TiAl5 (P2/m), (111) surface; r2SCAN; WF 4.15 eV
AcAlS3 (Pnma); time-dependent r2SCAN; energy loss at the strongest EEL peak by time-dependent density functional theory 23.1 eV